Bi2 O9 Si3 in P6_3/m, beryllium-for-bismuth substitution (Be_Bi), site fraction 1/4 by r²SCAN (remark: doubtful: it includes the strain energy of another functional's geometry) -> substitutional energy 0.28 eV
Hf2 N4 Nb1 Zr1 in P-6m2, lead-for-zirconium substitution (Pb_Zr), site fraction 1/4 by r²SCAN -> density of states within about 0.4 eV of the Fermi energy 0.333 states/eV per atom
Mg1 O3 V1 in Cmcm, gallium-for-magnesium substitution (Ga_Mg), site fraction 1/6 by mBEEF (remark: doubtful: it includes the strain energy of another functional's geometry) -> substitutional energy 3.53 eV
Rh12 Sb3 V1 in Im-3m by r²SCAN -> average volume per atom 14.7 A^3/atom
Al3 As3 Ga2 Sb2 in I-4m2 by HSE -> average volume per atom 25.4 A^3/atom
Co3 Fe2 Ge1 in P-3m1 by GGA-PBEsol -> net magnetic moment μ 1.62 Bohr magnetons per atom
La1 Ru2 Sb2 in I4/mmm by MACE-MPA-0 (machine-learned potential) -> softest optical mode frequency at q = 0 (negative if unstable) 45.60 1/cm
Ag2 Ca1 F8 Ge1 (010) surface in Cmmm, slab thickness = 7.6 Å by r²SCAN -> surface energy 0.11 J/m2